Computed values

r2SCAN molecular dynamics run on aminated monoclinic HfO2(001), with 3.8 bridging NH2 and 3.8 bridging OH per nm², then modified (added HF: 5.7 per nm²), recoil ejection of NH3 from the surface, kick along the outward normal to the group NH3 as a whole, which has no covalent bonds to the surface and whose N lies 0.73 Å below the highest atom, 1.06 nm² cell at 0 K, one trajectory after a recoil of 0.6074 eV finished: NH₃ height at 20.8 fs relative to its initial position = 0.52 angstrom, NH₃ height at 44.8 fs relative to its initial position = 1.01 angstrom, NH₃ height at 74.8 fs relative to its initial position = 1.50 angstrom, NH₃ height at 113.8 fs relative to its initial position = 2.01 angstrom